Simulation summary

At the rev-vdW-DF2 level, an ordered monolayer of the phosphonic acid C2H7O3P (R-PO(OH)2 → RPO3H* + H*, R = ethyl, H* on a surface anion) on adsorbate-free GaN(101̄0) (2-molecule cell, 2.43 molecules/nm²) (remark: protons moved, so the layer isn't quite the equation's product) shows an avg. no. of bonds to substrate of 2 per molecule and a mean bond length between adsorbate O and surface Ga of 1.86 Å. At the rev-vdW-DF2 level, an ordered monolayer of the carboxylic acid C8H8O2 (R-COOH → RCOO* + ½ H2, R = benzyl) on clean Au(111) single-crystal surface (1-molecule cell, 3.43 molecules/nm²) (remark: without the herringbone reconstruction) shows an avg. no. of bonds to substrate of 2 per molecule and a mean bond length between adsorbate O and surface Au of 2.24 Å. According to rev-vdW-DF2, an ordered monolayer of the phosphonic acid C6H2F5O3P (R-PO(OH)2 → RPO3H* + ½ H2, R = pentafluorophenyl) on clean Mo(110) single-crystal surface (2-molecule cell, 4.09 molecules/nm²) has an avg. no. of bonds to substrate of 3 per molecule and a mean bond length between adsorbate O and surface Mo of 2.27 Å. According to rev-vdW-DF2, an ordered monolayer of C6H6O (R-OH → RO* + H*, R = phenyl, H* on a surface anion) on bare wurtzite ZnO(10-10) (3.98 molecules per nm², 2 per cell) has an avg. no. of bonds to substrate of 1.5 per molecule, a mean bond length between adsorbate O and surface Zn of 1.95 Å and an adsorbate carbon to surface zinc bond length of 2.23 Å. According to rev-vdW-DF2, an ordered monolayer of the thiol C6H6S (R-SH → RS* + ½ H2, R = phenyl) on adsorbate-free ZrN(100) (2-molecule cell, 4.77 molecules/nm²) has an avg. no. of bonds to substrate of 2 per molecule and a mean bond length between adsorbate S and surface Zr of 2.76 Å. According to rev-vdW-DF2, an ordered monolayer of the carboxylic acid C3H6O2 (R-COOH → RCOO* + ½ H2, R = ethyl) on clean Al(111) single-crystal surface (1-molecule cell, 3.63 molecules/nm²) has an avg. no. of bonds to substrate of 2 per molecule and a mean bond length between adsorbate O and surface Al of 1.92 Å.